PBE0-D3(BJ)/SMD//B3LYP-D4 with no outer waters predicts that the aqueous conversion of [Zr(H3SiO4)(OH)3(H2O)2] (distorted octahedral, singlet, ligand bound by 1 O, protonated at O ×3) to [Zr(H3SiO4)(OH)3(H2O)] (trigonal bipyramidal, singlet, ligand bound by 1 O, protonated at O ×3) (balanced by liquid water; ligand, in any protonation state: silicate) (remark: not checked against measurements) has a standard Gibbs energy change at 25 °C of 5.1 kJ/mol. HSE06 ΔSCF on r²SCAN geometries gives the (S_O–V_O) defect complex in monoclinic hafnium oxide (space group P2₁/c) (charge 0, on the O site with 3 Hf at 2.04 to 2.14 Å, atom: O with 4 Hf at 2.09 to 2.25 Å, 3.1 Å from the defect) (remark: such values missed their lab check) a core-level O 1s binding-energy shift (relative to the same site in the perfect crystal) of 0.23 eV and a core-level O 1s binding-energy shift (relative to the mean over O's sites in the perfect crystal) of 0.49 eV. ωB97X-D3(BJ) gives gaseous GeMeI2⁻ (singlet, anion of: diiodo(methyl)germanium) a zero-point energy of 1.019 eV, a lowest harmonic wavenumber of 58 cm-1 and a highest harmonic wavenumber of 3158 cm-1. scalar-relativistic LDA predicts that the isolated neutral Se–Pt diatomic system (energy: CM frame, scattering: classical, potential: repulsive part, state: lowest found) (remark: not checked against measurements) has a momentum-transfer cross section (at 100 eV) of 4.69 Å², a momentum-transfer cross section (at 300 eV) of 3.14 Å², a momentum-transfer cross section (at 1000 eV) of 1.80 Å² and a momentum-transfer cross section (at 3000 eV) of 0.997 Å². RPBE//rev-vdW-DF2 gives the reaction CoCp(CO)2* + O* → Co(cyclo[CCHCHCHCH])(CO)2* + OH* on Co(0001) an activation barrier from the separately adsorbed reactants of 1.45 eV. HSE06-D3(BJ)//r²SCAN+rVV10 predicts that the reaction Ru(PhEt)(Et-chd) → C16H21Ru* + H* (by C-H scission; Ru(PhEt)(Et-chd) = (1-ethyl-1,4-cyclohexadiene)(ethylbenzene)ruthenium) on model native oxide of W: a-WO₃, 4.1 OH nm⁻² (supercell area of 1.46 nm²) (remark: not checked against measurements; its electronic state is in doubt; one patch of a glass that a learned potential made; the path runs on past a lower product) has a reaction energy (from the separated reactants to the adsorbed products) of 0.01 eV. r²SCAN molecular dynamics predicts that a recoil event initiated on the nitrogen sublattice of silicon nitride (β-Si3N4 structure, on a threefold axis, bonded to 3 Si, 182-atom cell at 0 K, kicked along [-0.73 0.22 0.51 1], 40° from pointing at a bonded neighbour, on a line that passes 0.4 Å from the Si atom 4.3 Å ahead, one trajectory after a recoil of 15.7 eV) has a kinetic energy of the struck atom (at 25.98 fs) of 0.44 eV, a kinetic energy of the struck atom (at 40.13 fs) of 0.74 eV, a kinetic energy of the struck atom (at 59.14 fs) of 0.22 eV, a kinetic energy of the struck atom (at 88.28 fs) of 0.05 eV, a kinetic energy of the struck atom (at 129.88 fs) of 0.26 eV and a kinetic energy of the struck atom (at 196.11 fs) of 0.08 eV. rev-vdW-DF2 predicts that Al(CH3)3 adsorbed on Al-terminated RuAl(100) precovered with 2.5 acac per nm² (1.61 nm² cell, acac: acetylacetonate) (remark: this method missed its lab check on clean surfaces) has an adsorption energy (negative if bound) of -1.48 eV. r²SCAN + Boltzmann transport with a constant mean free path predicts that NaPd₃Si₂ (space group Imm2) (relaxed using the r2SCAN functional, c the shortest axis and b the longest) (remark: this method missed its lab check) has an apparent carrier density from the size of the mean Hall coefficient at 295 K of 1.12 ×10²² cm⁻³ and a Hall mobility at 295 K per nm of mean free path of 1.94 cm²/(V s). rev-vdW-DF2 gives the reaction Al(hfac)(CH3)2* → Al(CH3)2* + hfac* on Ru(0001) (hfac: hexafluoroacetylacetonate) (remark: this method missed its lab check; only an estimate, as no saddle converged; further bonds break past the saddle) an activation barrier from the adsorbed reactant of 0.83 eV and an energy of the transition state relative to the gas-phase reactant of -1.91 eV. r²SCAN ΔSCF gives an O atom (neighbours Ga at 1.83 Å (which has 4 O), In at 2.15 Å (3 O), In at 2.21 Å (6 O); 3.85 Å from the defect) at an O vacancy holding one H (charge -1; as H on metal; the missing O was bonded to 1 Ga and 3 Zn; nearest metals Zn at 2.0 Å, Ga at 2.0 Å, In at 2.1 Å, Zn at 2.8 Å and Ga at 2.9 Å) in a-InGaZnO₄ obtained at a quenching rate of 3 K ps⁻¹ (remark: not checked against measurements; a learned potential made the glass; metals trap two of the electrons, and in HSE06 such forms are almost never as stable as charge +1; without the cell's charged background, about 0.2 eV higher per unit of positive charge) a core-level O 1s binding-energy shift (relative to its element's mean in the defect-free film) of -0.50 eV. DD-PBE0 on HSE06 geometries predicts that Te on Si's site in diamond cubic Si (space group Fd-3m) (charge +1, spin 1/2, about Td symmetry, nucleus: Si with 4 Si at 2.35 to 2.36 Å, 3.64 Å from the atom with the most spin, mean of 12 alike) (remark: probably depends on the cell's size; sensitive to the k-mesh) has a net spin on the atom (in its Voronoi cell) of 0.008 electrons. r²SCAN-D4/SMD//B3LYP-D4 with 12 explicit outer waters predicts that the conversion of aqueous [Cu(H₂O)₆]²⁺ to [Cu(C₇H₅O₂)(H₂O)₅]⁺ by uptake of C₇H₅O₂⁻ and loss of H₂O (ligand, in any protonation state: benzoate) (remark: the same calculation in ωB97M-V/SMD missed its lab check; the method's mean absolute error on like measurements is 1.9 log units) has a log10 of the binding constant at 25 °C of 6.9. r2SCAN gives a free-standing 1.13 nm thick (112) film of NbAs (space group I41md) (10 atomic layers, unlike faces with the top one Nb-terminated) (remark: not checked against measurements; magnetic here, unlike the bulk, perhaps spuriously) an excess energy over the bulk crystal (0 K) of 0.357 eV/atom and an excess energy per nominal surface area (0 K) of 1.83 J/m². TASK on r²SCAN geometries gives InGaZnO₄ (R3m) containing 1.4×10²¹ cm⁻³ of Hf_Ga defects (11.1% of Ga sites) (periodically doped crystal, Ga and Zn segregated by layer, neutral dopants, cell held at the pristine r2SCAN size and shape, no spin-orbit interaction) (remark: not checked against measurements) a Fermi level above the conduction band edge (undoped host with as many electrons in jellium) of 1.262 eV. HSE06 on r²SCAN+rVV10 geometries gives Lu-doped layered hexagonal GaN (8.33% of cation sites, layers held flat) (pinned to the wurtzite polymorph's (0001) surface mesh, biaxial in-plane strain of +2%, cation disorder from a single Ga₄₄Lu₄N₄₈ SQS) (remark: not checked against measurements) a highest filled level relative to the wurtzite film's (aligned at the anions) of 0.45 eV and a lowest empty level relative to the wurtzite film's (aligned at the anions) of 0.29 eV.